crystal  system  functional  H-N distance (bond that the reaction forms) [Å]  H-N Mayer bond order (bond that the reaction forms)
the product complex of the gas-phase protolysis Al(N(CH3)2)3 + PH3 → Al(N(CH3)2)2(PH2) + HN(CH3)2  singlet  ωB97X-D3(BJ)  1.02  0.94